{"compound": "rhombohedral ordered Hf₀.₅Zr₀.₅C", "space_group": "R3̄m, no. 166", "system": "boron at the carbon position, 1 in 14", "method": "DFT (PBEsol)", "DOS within ~0.4 eV of EF [states/eV per atom]": 0.176}
{"compound": "covellite CuS", "space_group": "P63/mmc", "system": "neutral S vacancy (5-fold site), 36-atom cell", "method": "DFT (PBEsol)", "DOS within ~0.4 eV of EF [states/eV per atom]": 0.353}
{"compound": "TiSn3S4Se4", "space_group": "C2/m", "system": "neutral Se-on-Sn antisite (next to 2 S and 4 Se), 24-atom cell", "method": "DFT (PBEsol)", "remark": "doubtful: the average over energy may be far from the value at the Fermi level itself, and can even change the other way", "DOS within ~0.4 eV of EF [states/eV per atom]": 0.253}
{"compound": "monoclinic AgAu₃", "space_group": "C2/m, no. 12", "system": "neutral hydrogen interstitial defect, 36-atom cell", "method": "DFT (r2SCAN)", "DOS within ~0.4 eV of EF [states/eV per atom]": 0.254}
{"compound": "SrCu2Ge2", "space_group": "I4/mmm", "system": "neutral Cu vacancy, 25-atom cell", "method": "DFT (PBEsol)", "DOS within ~0.4 eV of EF [states/eV per atom]": 0.371}
{"compound": "trigonal Sn₆Cu₅Au", "space_group": "P3̄m1, no. 164", "system": "indium at the tin position (site 3 of 3), 16.7% In", "method": "DFT (r2SCAN)", "DOS within ~0.4 eV of EF [states/eV per atom]": 0.335}
{"compound": "pyrite-type copper ditelluride", "system": "neutral tellurium monovacancy, 24-atom cell", "method": "DFT (PBE)", "DOS within ~0.4 eV of EF [states/eV per atom]": 0.595}
{"compound": "tetragonal Te (tellurium)", "space_group": "P4/mmm, no. 123", "method": "rev-vdW-DF2", "DOS within ~0.4 eV of EF [states/eV per atom]": 0.599}